DFT results

With RPBE, we obtain for a single Mg adatom on the Ru(0001) surface (remark: the same calculation in r2SCAN+rVV10 missed its lab check on barriers) a ΔE<sub>hop</sub>, easy direction of 0.057 eV.
Calculations on an individual Mo adatom on Cu(111) in the presence of 0.25 ML of coadsorbed S with RPBE (remark: not checked against measurements; the added element's arrangement is assumed) yield a ΔE<sub>hop</sub>, easy direction of 1.577 eV.
With r²SCAN+rVV10, we obtain for an individual Mo adatom on Rh(111) in the presence of 0.25 ML of coadsorbed C (remark: not checked against measurements; the slab's magnetism may be an artefact; the added element's arrangement is assumed) a ΔE<sub>hop</sub>, easy direction of 1.456 eV.
With r²SCAN+rVV10, we obtain for a single Ru adatom on Mo(110) with Ti in a quarter of its top layer (remark: not checked against measurements; the added element's arrangement is assumed) a ΔE<sub>hop</sub>, easy direction of 0.809 eV.
With RPBE, we obtain for a single Mo adatom on Ta(110) with Sn in a quarter of its top layer (remark: not checked against measurements; the added element's arrangement is assumed) a ΔE<sub>hop</sub>, easy direction of 1.558 eV and an E<sub>a</sub> (exchange mechanism, adatom with surface atom) of 0.812 eV.
With r²SCAN+rVV10, we obtain for a single Ir adatom on one layer of pseudomorphic Ru on Ir(111) (remark: not checked against measurements; the program warned about an electronic state; the added element's arrangement is assumed) a ΔE<sub>hop</sub>, easy direction of 0.555 eV.
Calculations on a single Mo adatom on the Zr(0001) surface with PBEsol (remark: the same calculation in r2SCAN+rVV10 missed its lab check on barriers; a lower route may have been missed; functionals disagree on its spin) yield a ΔE<sub>hop</sub>, easy direction of 0.416 eV.
Calculations on a single Ir adatom on W(100) with r²SCAN+rVV10 (remark: this method missed its lab check on barriers; the slab's magnetism may be an artefact) yield a ΔE<sub>hop</sub>, easy direction of 1.395 eV, a hopping diffusion barrier along the second easiest direction of 1.487 eV and an E<sub>a</sub> (exchange mechanism, adatom with surface atom) of 1.567 eV.
Calculations on an isolated Ru adatom on Co(0001) whose top layer contains Pd at a fraction of 1/4 with RPBE (remark: not checked against measurements; the added element's arrangement is assumed) yield a ΔE<sub>hop</sub>, easy direction of 0.871 eV and an E<sub>a</sub> (exchange mechanism, adatom with surface atom) of 1.422 eV.
Calculations on a single Al adatom on bare NiSi(010), in the setting Pnma, whose b is the shortest axis with rev-vdW-DF2 (remark: the same calculation in r2SCAN+rVV10 missed its lab check on barriers; the thin slab distorts; the surface is metastable, as it has a lower form) yield a ΔE<sub>hop</sub>, easy direction of 0.766 eV.
Calculations on a lone ruthenium adatom on the graphene surface with r²SCAN+rVV10 (remark: this method missed its lab check on barriers) yield a ΔE<sub>hop</sub>, easy direction of 0.499 eV.
Calculations on a single Pt adatom on bare TiN(100) with RPBE (remark: the same calculation in r2SCAN+rVV10 missed its lab check on barriers; the program warned about an electronic state) yield a ΔE<sub>hop</sub>, easy direction of 0.145 eV.